Compound; Space group; Functional; Heat of formation [eV per atom]
NiO₆SrTe; P312, no. 149; hybrid DFT (HSE06); -1.49